Relaxed structures from a DFT study of interstitial O near the interface of HfO2 on Si(001)

They can include metastable forms and reference structures, such as a clean host or a free molecule. Learned potentials proposed many of the starting structures, and made any amorphous part.

A periodic cell (H4Hf39O91Si104), relaxed in HSE06:
238
Lattice="10.8885 0 0 0 10.8885 0 -0.3885 -0.5417 31.6355" pbc="T T T"
O 1.36 9.295 0.156
O 1.226 4.111 0.297
Si 7.683 8.377 0.378
Si 0.203 10.433 0.389
Si 5.41 10.706 0.446
Si 2.442 3.038 0.536
Si 5.878 4.942 0.725
Si 0.018 5.155 0.658
Si 2.433 8.186 0.696
Si 7.488 3.154 0.761
Si 1.277 1.259 1.649
Si 9.365 9.46 1.703
Si 6.581 1.315 1.873
Si 9.345 4 1.937
Si 4.022 4.067 1.913
Si 6.763 6.77 1.871
Si 3.966 9.48 1.877
Si 1.178 6.715 1.973
Si 8.056 -0.043 3.131
Si 10.757 2.523 3.094
Si 2.578 -0.016 3.177
Si 2.635 5.401 3.25
Si 5.355 8.102 3.19
Si 10.663 8.124 3.201
Si 5.254 2.637 3.293
Si 8.1 5.461 3.3
Si 1.248 3.902 4.434
Si 1.183 9.489 4.527
Si 6.709 9.481 4.535
Si 3.91 1.278 4.624
Si 9.397 1.28 4.552
Si 6.674 4.048 4.568
Si 4.005 6.768 4.559
Si 9.44 6.782 4.673
Si -0.061 5.258 5.799
Si 2.628 8.132 5.835
Si 5.319 -0.07 5.921
Si 10.724 -0.061 5.946
Si 2.558 2.655 5.938
Si 8.042 2.684 5.912
Si 5.318 5.398 5.943
Si 8.031 8.153 5.971
Si 1.431 6.531 7.057
Si 1.173 1.331 7.29
Si 6.626 1.357 7.279
Si 3.954 4.012 7.285
Si 9.404 4.065 7.26
Si 6.647 6.797 7.295
Si 3.916 9.486 7.271
Si 9.26 9.613 7.353
O 0.318 7.346 7.893
Si 2.544 -0.027 8.618
Si 10.716 2.705 8.644
Si 8.037 5.455 8.618
Si 5.26 8.14 8.644
Si 7.92 0.051 8.709
Si 5.286 2.686 8.663
Si 2.637 5.352 8.665
Si 10.459 8.361 8.898
Si 3.863 1.341 10.004
Si 9.344 1.393 10.027
Si 1.163 4.074 10.018
Si 6.657 4.113 9.967
Si 3.921 6.794 10.027
Si 6.559 9.521 10.038
Si 9.234 6.806 10.14
Si 1.187 9.59 10.061
Si 5.187 -0.009 11.39
Si 10.722 0.061 11.389
Si 2.511 2.703 11.388
Si 7.999 2.788 11.353
Si 5.287 5.423 11.374
Si 10.699 5.446 11.402
Si 7.842 8.131 11.444
Si 2.535 8.167 11.361
Si 6.559 1.454 12.62
Si 9.319 9.526 12.604
Si 3.914 4.054 12.713
Si 1.219 6.792 12.727
Si 1.166 1.377 12.821
Si 9.346 4.094 12.798
Si 3.846 9.503 12.792
Si 6.553 6.749 12.854
Si 7.957 0.079 13.818
Si 10.662 8.168 13.954
Si 5.245 2.718 14.121
Si 2.625 5.435 14.089
Si 2.509 -0.007 14.191
Si -0.156 2.769 14.187
Si 7.968 5.397 14.209
Si 5.162 8.11 14.171
Si 6.648 9.62 15.15
Si 9.212 1.352 15.308
Si 9.441 6.792 15.409
Si 1.086 9.439 15.422
Si 1.291 4.126 15.517
Si 3.939 1.326 15.55
Si 6.563 4.044 15.596
Si 3.878 6.741 15.65
Si 8.083 8.37 16.425
Si 10.295 -0.268 16.553
Si 5.522 0.01 16.744
Si 0.305 5.889 16.715
Si 1.942 7.64 16.658
Si 7.645 2.318 16.781
Si 2.889 2.981 16.88
Si 5.115 5.22 17.1
O 9.148 9.51 17.192
O 6.602 1.135 17.315
O 6.951 7.681 17.32
O 4.009 4.03 17.558
O 10.571 0.429 18.018
H 8.334 2.865 17.974
O 4.973 9.922 17.958
H 2.133 8.074 18.059
O -0.051 5.425 18.218
O 2.325 2.325 18.263
O 5.714 5.769 18.521
Hf 5.963 8.01 19.036
Hf 9.214 10.235 19.306
O 7.712 8.976 19.408
Hf 0.983 1.404 19.452
O 1.663 10.308 19.536
O 3.896 7.905 19.573
Hf 3.667 10.013 19.705
O 10.56 2.843 19.784
O 8.071 0.897 19.889
O 4.314 1.075 19.948
O 8.564 6.147 19.854
O 5.96 3.018 20.046
Hf 10.1 4.859 19.966
Hf 3.929 3.181 20.216
O 10.101 8.754 20.305
O 2.476 4.574 20.489
Hf 6.82 4.96 20.452
O 5.483 9.739 20.612
O 8.494 3.778 20.654
O 6.508 7.128 20.738
O 10.478 0.384 20.773
Hf 6.233 0.91 20.777
O 2.078 1.99 21.056
O 4.807 5.067 21.056
Hf 3.329 6.627 21.135
Hf 8.372 7.851 21.169
Hf 9.202 2.013 21.378
O 0.336 5.281 21.541
Hf 0.845 9.585 21.471
O 1.511 7.653 21.573
O 2.933 10.082 21.627
O 7.618 9.888 21.886
O 7.308 1.937 22.191
O 4.03 2.894 22.242
Hf 1.653 3.819 22.284
O 4.412 7.683 22.322
O 9.135 6.36 22.418
O 6.893 4.944 22.498
O 5.235 0.476 22.642
O -0.23 2.828 22.556
Hf 3.189 0.874 22.736
O 10.184 8.743 22.849
Hf 5.697 9.117 22.75
O 3.032 5.452 22.93
Hf 0.155 6.774 22.996
Hf 5.007 4.542 23.223
O 7.414 7.965 23.243
O 1.075 -0.24 23.261
O 9.229 0.767 23.393
O 2.031 2.263 23.67
Hf 8.617 9.759 23.711
Hf 7.837 6.011 24.02
Hf 0.206 1.485 24.084
Hf 6.772 1.494 24.101
O 0.867 5.053 24.058
O 1.633 7.738 24.341
O 5.949 3.243 24.407
O 6.675 10.362 24.419
O 3.31 -0.247 24.486
O 5.738 5.996 24.516
O 9.935 6.653 24.837
O 4.979 8.591 24.754
Hf 2.614 6.006 24.944
O 3.666 4.262 25.082
O 8.553 4.42 25.219
Hf 1.665 9.59 25.253
O 0.253 2.862 25.539
O 5.139 1.331 25.607
O 8.863 9.613 25.699
O 0.737 0.409 25.786
O 7.991 1.518 25.763
Hf 10.521 4.806 25.767
O 7.659 7.043 25.842
Hf 4.793 10.271 25.891
Hf 5.685 7.257 26.102
Hf 4.402 3.01 26.385
O 1.419 5.664 26.543
O 3.666 6.834 26.487
Hf 9.42 7.773 26.564
O 0.351 8.722 26.719
O 3.065 9.494 26.774
Hf 7.821 3.287 26.863
O 5.962 4.181 26.899
O 6.235 9.19 27.047
Hf 8.032 -0.133 27.311
O 2.532 2.696 27.334
Hf 0.503 1.828 27.355
O 9.799 3.39 27.359
O 9.911 5.995 27.51
O 4.519 0.306 27.947
O 9.843 0.496 27.861
O 7.132 1.698 28.032
Hf 2.348 6.651 28.115
O 6.122 6.73 28.119
O 8.917 8.905 28.203
O 1.454 0.214 28.544
O 7.845 4.325 28.74
O 3.696 5.277 28.681
Hf -0.05 9.719 28.674
O 4.754 2.94 28.756
Hf 3.139 9.92 28.786
Hf 5.87 4.879 28.883
Hf 10.116 4.625 29.022
O 1.665 8.45 28.973
O 0.556 2.973 29.083
O 6.96 -0.449 29.176
Hf 2.531 3.606 29.153
O 1.225 5.354 29.18
Hf 6.385 8.48 29.177
Hf 5.659 1.156 29.276
O 4.407 8.464 29.265
O 7.526 7.372 30.483
O 10.248 10.198 30.515
O 4.499 -0.009 30.68
O 2.797 2.411 30.733
O 5.403 4.822 30.803
H 7.319 2.265 30.923
O 9.813 5.083 30.925
H 2.7 6.962 31.183
O 6.13 9.013 31.601

A periodic cell (H4Hf39O91Si104, charge +1, net moment 1 μB), relaxed in HSE06:
238
Lattice="10.8885 0 0 0 10.8885 0 -0.3885 -0.5417 31.6355" pbc="T T T"
O 1.37 9.294 0.163
O 1.231 4.107 0.308
Si 7.692 8.377 0.378
Si 0.209 10.429 0.388
Si 5.422 10.71 0.449
Si 2.448 3.035 0.535
Si 5.887 4.938 0.724
Si 0.022 5.153 0.657
Si 2.444 8.182 0.691
Si 7.499 3.152 0.761
Si 1.284 1.255 1.647
Si 9.375 9.457 1.704
Si 6.593 1.315 1.876
Si 9.352 3.998 1.939
Si 4.032 4.063 1.912
Si 6.772 6.767 1.87
Si 3.976 9.477 1.874
Si 1.187 6.713 1.969
Si 8.066 -0.046 3.13
Si 10.767 2.519 3.092
Si 2.586 -0.021 3.173
Si 2.644 5.398 3.245
Si 5.363 8.098 3.187
Si 10.673 8.121 3.198
Si 5.264 2.634 3.292
Si 8.109 5.458 3.3
Si 1.253 3.903 4.428
Si 9.403 1.282 4.548
Si 1.188 9.49 4.522
Si 6.713 9.48 4.53
Si 3.914 1.278 4.616
Si 6.679 4.049 4.563
Si 4.007 6.769 4.556
Si 9.445 6.784 4.669
Si -0.055 5.257 5.795
Si 2.63 8.132 5.835
Si 5.324 -0.072 5.917
Si 10.73 -0.062 5.943
Si 2.565 2.654 5.933
Si 8.048 2.682 5.909
Si 5.324 5.397 5.938
Si 8.036 8.152 5.969
Si 1.431 6.532 7.054
Si 1.174 1.337 7.281
Si 6.629 1.358 7.269
Si 3.96 4.011 7.274
Si 9.404 4.07 7.251
Si 6.645 6.801 7.287
Si 3.916 9.491 7.263
Si 9.262 9.616 7.346
O 0.326 7.331 7.916
Si 2.546 -0.024 8.616
Si 10.719 2.708 8.642
Si 8.038 5.457 8.617
Si 5.261 8.143 8.641
Si 7.923 0.052 8.705
Si 5.291 2.686 8.659
Si 2.645 5.347 8.656
Si 10.459 8.363 8.895
Si 3.859 1.352 9.993
Si 9.338 1.403 10.017
Si 1.161 4.084 10.006
Si 6.65 4.12 9.958
Si 3.914 6.8 10.012
Si 6.555 9.529 10.029
Si 9.224 6.816 10.135
Si 1.18 9.602 10.053
Si 5.183 -0.004 11.39
Si 10.717 0.069 11.387
Si 2.508 2.709 11.389
Si 7.995 2.794 11.352
Si 5.281 5.431 11.37
Si 10.695 5.452 11.399
Si 7.836 8.139 11.447
Si 2.529 8.171 11.355
Si 6.548 1.465 12.611
Si 9.314 9.535 12.598
Si 3.908 4.066 12.703
Si 1.213 6.8 12.716
Si 1.157 1.388 12.815
Si 9.338 4.105 12.79
Si 6.543 6.758 12.848
Si 3.835 9.512 12.78
Si 7.952 0.087 13.829
Si 10.656 8.177 13.958
Si 5.243 2.73 14.123
Si 2.618 5.445 14.092
Si 2.5 -0.001 14.189
Si -0.166 2.777 14.187
Si 7.957 5.405 14.21
Si 5.148 8.117 14.171
Si 6.627 9.631 15.138
Si 9.203 1.367 15.312
Si 9.429 6.801 15.401
Si 1.079 9.448 15.424
Si 3.93 1.337 15.529
Si 1.275 4.136 15.504
Si 6.556 4.057 15.595
Si 3.868 6.752 15.647
Si 8.065 8.382 16.436
Si 10.285 -0.259 16.559
Si 0.296 5.901 16.724
Si 1.937 7.653 16.665
Si 5.51 0.019 16.751
Si 7.637 2.331 16.79
Si 2.875 2.988 16.877
Si 5.105 5.23 17.104
O 9.133 9.518 17.179
O 6.59 1.146 17.301
O 6.926 7.691 17.31
O 3.995 4.04 17.528
O 4.954 9.932 17.945
O 10.563 0.427 18.02
H 8.321 2.874 17.987
H 2.138 8.085 18.064
O 2.306 2.314 18.238
O -0.056 5.422 18.216
O 5.701 5.773 18.52
Hf 5.957 8.006 19.059
Hf 9.213 10.235 19.317
O 7.717 8.967 19.4
Hf 0.985 1.405 19.463
O 1.658 10.306 19.533
O 3.893 7.903 19.571
Hf 3.661 10.012 19.711
O 10.558 2.841 19.782
O 8.069 0.896 19.886
O 4.321 1.071 19.947
O 8.561 6.14 19.85
O 5.968 3.017 20.045
Hf 10.098 4.855 19.976
Hf 3.943 3.176 20.252
O 10.104 8.749 20.302
O 2.483 4.567 20.494
Hf 6.826 4.951 20.47
O 5.487 9.726 20.599
O 8.5 3.774 20.67
O 6.511 7.121 20.746
O 10.477 0.381 20.774
Hf 6.235 0.893 20.784
O 2.085 1.988 21.057
O 4.812 5.06 21.068
Hf 3.327 6.621 21.142
Hf 8.38 7.848 21.174
Hf 9.201 2.005 21.389
O 0.34 5.279 21.542
Hf 0.844 9.579 21.474
O 1.512 7.648 21.575
O 2.932 10.077 21.627
O 7.62 9.886 21.879
O 7.303 1.928 22.195
O 4.043 2.88 22.261
Hf 1.65 3.817 22.293
O 4.411 7.68 22.321
O 9.136 6.353 22.415
O 6.898 4.935 22.509
O 5.233 0.456 22.641
O -0.229 2.824 22.557
Hf 3.186 0.861 22.75
O 10.181 8.738 22.842
Hf 5.699 9.109 22.757
O 3.033 5.447 22.933
Hf 0.155 6.77 23
Hf 5.011 4.54 23.239
O 7.42 7.965 23.243
O 1.077 -0.243 23.26
O 9.233 0.765 23.388
O 2.03 2.259 23.672
Hf 8.617 9.758 23.715
Hf 7.842 6.01 24.025
Hf 0.206 1.48 24.089
Hf 6.77 1.491 24.108
O 0.866 5.048 24.058
O 1.63 7.734 24.343
O 5.957 3.243 24.423
O 6.68 10.357 24.42
O 3.308 -0.256 24.492
O 5.742 5.997 24.518
O 9.933 6.65 24.836
O 4.982 8.588 24.754
Hf 2.614 6.003 24.949
O 3.669 4.26 25.084
O 8.554 4.417 25.219
Hf 1.663 9.582 25.261
O 0.255 2.858 25.542
O 5.134 1.326 25.601
O 8.872 9.611 25.699
O 0.736 0.403 25.789
O 7.994 1.515 25.761
Hf 10.522 4.8 25.769
O 7.659 7.042 25.845
Hf 4.795 10.267 25.895
Hf 5.685 7.254 26.107
Hf 4.404 3.006 26.387
O 1.418 5.658 26.543
O 3.665 6.83 26.49
Hf 9.419 7.768 26.567
O 0.354 8.714 26.727
O 3.068 9.485 26.778
Hf 7.819 3.287 26.862
O 5.96 4.183 26.901
O 6.237 9.188 27.047
Hf 8.036 -0.133 27.311
O 2.532 2.694 27.334
Hf 0.505 1.824 27.359
O 9.799 3.386 27.361
O 9.911 5.99 27.51
O 4.518 0.305 27.946
O 9.846 0.492 27.864
O 7.131 1.697 28.026
Hf 2.341 6.646 28.116
O 6.122 6.73 28.122
O 8.915 8.901 28.205
O 1.455 0.209 28.547
O 7.844 4.323 28.742
O 3.694 5.278 28.687
Hf -0.048 9.714 28.674
O 4.754 2.941 28.756
Hf 3.141 9.915 28.785
Hf 5.87 4.878 28.882
Hf 10.112 4.62 29.022
O 1.67 8.445 28.979
O 0.556 2.969 29.086
O 6.965 -0.446 29.176
Hf 2.531 3.605 29.152
O 1.221 5.35 29.183
Hf 6.397 8.481 29.173
Hf 5.659 1.155 29.272
O 4.423 8.478 29.281
O 7.533 7.373 30.487
O 10.249 10.191 30.518
O 4.514 0.003 30.693
O 2.801 2.41 30.734
O 5.405 4.819 30.806
H 7.341 2.261 30.928
O 9.813 5.078 30.929
H 2.711 6.958 31.179
O 6.145 9.018 31.617

A periodic cell (H8Hf78O181Si208), relaxed in HSE06:
475
Lattice="10.8885 10.8885 0 -10.8885 10.8885 0 -0.3885 -0.5417 31.6355" pbc="T T T"
O 1.346 9.301 0.156
O 1.357 20.236 0.182
O 1.209 4.131 0.302
O 1.204 15.004 0.307
Si -3.221 8.388 0.383
Si 7.66 8.382 0.396
Si 0.19 10.44 0.386
Si -5.498 10.714 0.448
Si 5.398 10.715 0.45
Si 0.184 21.36 0.408
Si 2.424 13.935 0.537
Si 2.424 3.061 0.557
Si -0.001 5.173 0.662
Si 2.418 8.192 0.699
Si 5.869 15.834 0.722
Si -5.039 15.851 0.738
Si 0 16.055 0.66
Si 2.416 19.105 0.704
Si 7.479 14.048 0.762
Si -3.431 14.065 0.766
Si 1.262 12.154 1.642
Si 1.256 1.302 1.689
Si -1.539 9.476 1.701
Si 9.354 9.468 1.702
Si -1.556 4.013 1.94
Si 3.992 4.093 1.939
Si -4.146 6.778 1.869
Si 6.72 6.786 1.902
Si -6.938 9.498 1.889
Si 3.953 9.487 1.877
Si -4.334 12.221 1.87
Si 6.569 12.211 1.872
Si -1.567 14.906 1.938
Si 4.009 14.96 1.908
Si 1.158 6.731 1.979
Si 1.165 17.619 1.966
Si -2.855 10.862 3.127
Si 8.046 10.852 3.132
Si -0.147 13.421 3.088
Si -0.136 2.591 3.16
Si -5.553 8.11 3.196
Si -0.244 8.144 3.206
Si 5.306 8.114 3.236
Si -8.325 10.894 3.195
Si 2.569 10.883 3.17
Si 2.623 16.299 3.242
Si -0.236 19.024 3.205
Si 2.605 5.431 3.285
Si -2.811 5.463 3.294
Si -5.654 13.544 3.302
Si 5.242 13.533 3.292
Si -2.814 16.36 3.313
Si 1.242 14.793 4.421
Si 1.209 4.008 4.54
Si -4.209 9.505 4.528
Si 1.172 9.515 4.518
Si 6.702 9.488 4.537
Si -1.514 12.187 4.546
Si 1.171 20.39 4.531
Si -6.904 6.773 4.564
Si 3.929 6.801 4.63
Si -7.004 12.202 4.641
Si 3.902 12.172 4.62
Si 9.386 12.175 4.554
Si 6.66 14.94 4.566
Si -4.243 14.953 4.583
Si -1.491 6.8 4.659
Si -1.457 17.676 4.676
Si -8.279 8.141 5.847
Si -0.061 16.144 5.79
Si -0.118 5.393 5.932
Si -2.89 8.164 5.948
Si 2.53 8.164 5.923
Si -5.586 10.839 5.925
Si -0.174 10.842 5.925
Si 5.316 10.823 5.919
Si 2.549 13.549 5.934
Si -2.863 13.585 5.916
Si 8.025 13.567 5.908
Si 5.305 16.287 5.941
Si 2.536 2.694 5.967
Si 5.286 5.416 5.962
Si 8.023 8.159 5.977
Si 10.714 10.838 5.953
Si 1.42 17.416 7.06
Si 1.168 1.335 7.298
Si -1.514 4.05 7.268
Si 3.912 4.058 7.318
Si -4.246 6.791 7.286
Si 1.211 6.772 7.306
Si 6.641 6.8 7.3
Si -6.973 9.487 7.27
Si -1.529 9.503 7.314
Si 3.918 9.499 7.274
Si -4.236 12.221 7.283
Si 1.173 12.215 7.283
Si 6.621 12.242 7.28
Si 3.948 14.899 7.281
Si -1.482 14.955 7.257
Si 9.259 9.614 7.355
O 0.256 18.173 7.888
Si -2.871 5.427 8.612
Si -5.624 8.134 8.64
Si -8.343 10.859 8.619
Si 2.554 10.865 8.617
Si -0.17 13.588 8.64
Si -2.848 16.343 8.618
Si -0.178 2.704 8.654
Si 2.562 5.421 8.69
Si -0.173 8.127 8.66
Si 5.254 8.138 8.651
Si -2.892 10.865 8.672
Si 7.918 10.936 8.709
Si -5.602 13.577 8.658
Si 5.28 13.569 8.658
Si 2.638 16.241 8.662
Si -0.432 19.237 8.889
Si -1.546 1.383 10.028
Si 1.178 4.049 10.033
Si -4.242 4.096 9.969
Si -6.961 6.785 10.021
Si -1.534 6.758 10.017
Si 3.932 6.781 10.041
Si -4.286 9.496 10.011
Si 1.211 9.505 9.982
Si 6.561 9.517 10.037
Si -9.696 9.571 10.047
Si -7.001 12.21 9.997
Si -1.525 12.247 10.008
Si 3.867 12.228 10.004
Si -4.217 14.983 9.961
Si 1.168 14.958 10.01
Si -1.657 17.696 10.143
Si -0.136 10.884 11.331
Si -2.873 13.647 11.337
Si -0.162 0.041 11.381
Si 2.536 2.675 11.388
Si -2.889 2.777 11.355
Si -5.597 5.411 11.372
Si -0.171 5.415 11.403
Si 5.303 5.399 11.375
Si -2.945 8.093 11.351
Si 7.843 8.129 11.448
Si -8.345 8.156 11.357
Si 2.555 8.157 11.366
Si -5.665 10.855 11.371
Si 5.192 10.875 11.391
Si 2.518 13.587 11.383
Si -0.184 16.329 11.396
Si -1.54 9.497 12.577
Si 9.326 9.514 12.606
Si -4.313 12.322 12.611
Si 6.564 12.331 12.622
Si 3.929 4.032 12.71
Si 1.235 6.774 12.719
Si 3.921 14.93 12.709
Si 1.228 17.668 12.721
Si 1.179 1.355 12.812
Si -1.535 4.077 12.796
Si -4.272 6.74 12.794
Si -7.017 9.489 12.773
Si 3.858 9.497 12.795
Si 1.179 12.224 12.782
Si -1.532 14.962 12.781
Si 6.563 6.736 12.852
Si -2.91 10.937 13.794
Si 7.965 10.957 13.82
Si -0.208 8.152 13.948
Si -0.214 19.046 13.951
Si 2.637 5.415 14.086
Si -5.68 8.093 14.128
Si -5.625 13.586 14.118
Si 5.252 13.597 14.122
Si 2.632 16.307 14.084
Si -0.143 2.75 14.181
Si -2.906 5.387 14.2
Si 5.174 8.099 14.17
Si -8.358 10.864 14.182
Si 2.52 10.872 14.189
Si -0.143 13.624 14.158
Si -2.905 16.268 14.201
Si -4.225 9.604 15.137
Si 6.656 9.607 15.151
Si -1.664 1.341 15.306
Si -1.661 12.217 15.286
Si -1.435 6.781 15.4
Si -9.785 9.429 15.416
Si 1.101 9.427 15.419
Si -1.436 17.667 15.401
Si 1.297 4.111 15.513
Si -6.936 12.199 15.543
Si 3.947 12.204 15.547
Si 1.293 14.99 15.502
Si -4.313 4.038 15.586
Si -6.979 6.728 15.616
Si 3.891 6.725 15.643
Si -4.309 14.919 15.589
Si -2.793 8.359 16.422
Si 8.095 8.357 16.425
Si -0.581 10.607 16.549
Si 10.309 10.608 16.552
Si 1.971 18.513 16.634
Si 0.313 5.876 16.711
Si 1.957 7.626 16.653
Si -5.351 10.883 16.736
Si 5.533 10.89 16.744
Si 0.32 16.762 16.704
Si -3.224 13.186 16.762
Si 7.657 13.199 16.775
Si 2.899 2.968 16.875
Si 2.896 13.862 16.876
Si 5.127 5.204 17.099
Si 5.126 16.1 17.092
O -1.731 9.5 17.19
O 9.161 9.497 17.19
O -3.921 7.669 17.321
O 6.968 7.666 17.325
O -4.267 12.005 17.301
O 6.611 12.018 17.308
O 4.015 14.915 17.546
O 4.021 4.013 17.554
O -0.306 0.418 18.017
H -2.547 2.858 17.97
O -5.9 9.911 17.953
O 4.985 9.916 17.959
O -0.307 11.308 18.013
H -2.525 13.725 17.953
H 2.175 18.941 18.035
H 2.155 8.06 18.053
O -0.047 5.416 18.214
O -0.037 16.31 18.21
O 2.33 2.312 18.256
O 2.335 13.211 18.263
O -5.172 5.763 18.515
O 5.721 5.756 18.52
Hf -4.919 8.003 19.031
Hf 5.971 8.003 19.035
Hf -1.668 10.231 19.302
Hf 9.221 10.23 19.305
O -3.172 8.975 19.407
O 7.717 8.975 19.409
Hf 0.991 12.288 19.45
Hf 0.991 1.399 19.452
O -9.217 10.303 19.538
O 1.671 10.303 19.536
O -6.985 7.902 19.573
O 3.905 7.9 19.573
Hf -7.213 10.009 19.704
Hf 3.675 10.007 19.707
O -0.321 2.838 19.782
O -0.319 13.727 19.78
O -2.318 6.143 19.855
O -2.81 11.781 19.887
O 8.078 11.78 19.887
O -6.563 11.959 19.944
O 4.322 11.958 19.948
O -2.313 17.033 19.857
Hf -0.782 4.855 19.965
O 5.965 13.903 20.047
Hf -0.777 15.745 19.96
O -4.92 13.902 20.05
Hf -6.949 14.065 20.221
Hf 3.935 14.065 20.218
O -0.783 8.751 20.304
O -0.782 19.639 20.307
O 2.484 4.57 20.489
Hf -4.063 4.956 20.452
O 2.48 15.458 20.488
Hf -4.06 15.844 20.454
O -5.401 9.735 20.614
O 5.489 9.734 20.616
O -2.384 14.663 20.65
O -2.388 3.773 20.652
O -4.375 7.122 20.734
O 6.516 7.121 20.736
O -0.404 0.38 20.771
O -0.404 11.269 20.769
Hf -4.647 11.79 20.78
Hf 6.24 11.791 20.779
O 2.087 1.986 21.055
O 4.815 5.063 21.058
Hf 3.336 6.623 21.137
O 2.084 12.874 21.055
O 4.811 15.952 21.055
Hf 3.335 17.513 21.135
Hf -2.512 7.848 21.167
Hf -2.51 18.737 21.17
Hf -1.68 2.008 21.377
Hf -1.68 12.898 21.376
O 0.342 5.279 21.54
Hf -10.036 9.583 21.472
Hf 0.85 9.582 21.47
O 0.339 16.169 21.54
O 1.516 7.65 21.574
O -7.947 10.079 21.627
O 2.939 10.078 21.628
O 1.516 18.539 21.576
O -3.27 9.891 21.888
O 7.62 9.889 21.89
O -3.573 12.822 22.192
O 7.314 12.821 22.192
O -6.851 13.779 22.246
O 4.033 13.781 22.243
Hf 1.658 3.817 22.283
O -6.47 7.678 22.322
O 4.419 7.678 22.323
Hf 1.657 14.706 22.283
O -1.75 6.358 22.419
O -1.75 17.249 22.423
O -3.991 4.942 22.498
O -3.988 15.831 22.5
O -0.225 2.825 22.554
O -5.65 11.362 22.644
O 5.239 11.363 22.644
O -0.225 13.713 22.554
Hf -7.697 11.759 22.74
Hf 3.192 11.76 22.737
O -0.701 8.742 22.848
Hf -5.189 9.117 22.753
Hf 5.701 9.116 22.755
O 3.038 5.448 22.932
O 3.034 16.338 22.93
O -0.7 19.632 22.851
Hf 0.159 6.772 22.996
Hf 0.158 17.661 22.998
O -3.472 7.964 23.241
O 7.417 7.965 23.244
Hf -5.874 15.428 23.226
Hf 5.01 15.43 23.223
O 1.08 10.648 23.259
O -9.807 10.65 23.259
O -1.652 11.653 23.393
O 9.235 11.653 23.395
O 2.035 2.263 23.671
Hf -2.269 9.758 23.711
Hf 8.62 9.758 23.715
O 2.035 13.15 23.671
Hf -3.048 6.011 24.019
Hf -3.048 16.901 24.023
Hf 0.21 1.484 24.085
O 0.87 5.051 24.058
Hf -4.114 12.382 24.102
Hf 0.21 12.372 24.084
Hf 6.774 12.38 24.101
O 0.868 15.941 24.059
O 1.636 7.736 24.342
O 1.634 18.627 24.345
O -4.211 10.361 24.422
O 6.677 10.36 24.423
O -4.927 14.133 24.41
O 5.953 14.13 24.406
O -5.147 5.995 24.516
O 5.742 5.995 24.52
O -7.578 10.64 24.49
O 3.314 10.638 24.487
O -0.951 6.652 24.837
O -5.908 8.592 24.755
O 4.982 8.588 24.758
O -0.951 17.543 24.841
Hf 2.617 6.004 24.946
Hf 2.615 16.893 24.946
O 3.669 4.258 25.085
O 3.669 15.15 25.082
O -2.334 4.419 25.22
O -2.335 15.31 25.223
Hf -9.223 9.588 25.26
Hf 1.667 9.588 25.253
O 0.257 2.862 25.541
O 0.252 13.75 25.54
O -5.753 12.222 25.607
O 5.139 12.218 25.606
O -2.023 9.613 25.7
O 8.864 9.613 25.704
Hf -0.365 4.805 25.768
O -3.228 7.046 25.84
O -10.15 11.297 25.789
O 0.741 11.297 25.787
O -2.897 12.406 25.765
O 7.991 12.404 25.765
Hf -0.366 15.695 25.77
O -3.227 17.933 25.847
Hf -6.096 10.273 25.894
Hf 4.796 10.269 25.893
Hf -5.202 7.257 26.101
Hf 5.688 7.255 26.108
Hf -6.49 13.897 26.393
Hf 4.402 13.896 26.384
O 1.42 5.663 26.544
O -7.221 6.835 26.487
O 3.667 6.832 26.49
O 1.421 16.554 26.546
Hf -1.467 7.772 26.564
Hf -1.465 18.663 26.57
O 0.352 8.721 26.719
O 0.354 19.611 26.727
O -7.823 9.495 26.78
O 3.066 9.493 26.776
Hf -3.067 3.285 26.863
O -4.927 4.177 26.899
Hf -3.071 14.177 26.864
O -4.933 15.068 26.909
O -4.653 9.191 27.048
O 6.235 9.188 27.052
O 2.532 2.696 27.344
Hf -2.856 10.754 27.31
Hf 8.033 10.754 27.316
O 2.531 13.584 27.333
Hf 0.504 1.828 27.359
O -1.088 3.39 27.361
Hf 0.502 12.716 27.355
O -1.092 14.278 27.361
O -0.977 5.994 27.511
O -0.977 16.883 27.513
O -1.044 0.496 27.864
O -6.37 11.197 27.949
O 4.519 11.194 27.947
O -1.045 11.384 27.859
O -3.759 12.584 28.031
O 7.133 12.585 28.034
Hf 2.347 6.65 28.116
O -4.763 6.729 28.117
O 6.122 6.729 28.126
Hf 2.35 17.546 28.117
O -1.971 8.904 28.203
O 8.921 8.904 28.213
O -9.435 11.105 28.549
O 1.453 11.103 28.546
O -3.044 4.324 28.74
O 3.693 5.275 28.683
Hf -0.051 9.719 28.674
O -3.047 15.211 28.744
O 3.697 16.169 28.678
Hf -0.051 20.612 28.69
Hf -7.75 9.925 28.795
Hf 3.137 9.922 28.786
O -6.134 13.829 28.776
O 4.753 13.829 28.759
Hf -5.018 4.878 28.881
Hf -5.02 15.767 28.895
Hf -0.775 4.625 29.025
O -9.227 8.455 28.984
O 1.664 8.45 28.974
Hf -0.772 15.514 29.023
O 0.554 2.973 29.088
O 0.557 13.864 29.082
Hf 2.531 14.5 29.15
Hf 2.528 3.608 29.165
O 1.223 5.355 29.185
Hf -4.509 8.48 29.175
Hf 6.38 8.478 29.186
O -3.929 10.438 29.18
O 6.958 10.437 29.181
O 1.226 16.247 29.183
O -6.488 8.457 29.258
O 4.404 8.464 29.27
Hf -5.228 12.044 29.279
Hf 5.658 12.044 29.276
O -3.375 7.382 30.49
O 7.502 7.365 30.505
O -0.65 10.204 30.511
O 10.244 10.23 30.526
O -6.408 10.874 30.673
O 4.49 10.885 30.681
O 2.786 13.314 30.737
O -5.488 4.826 30.8
O -8.1 13.316 30.758
O -5.501 15.731 30.815
O -1.088 5.095 30.924
H -3.608 13.183 30.924
H 7.31 13.161 30.923
O -1.085 15.98 30.922
H 2.683 6.964 31.187
H 2.679 17.892 31.182
O -4.776 9.021 31.609
O 6.12 9.024 31.608
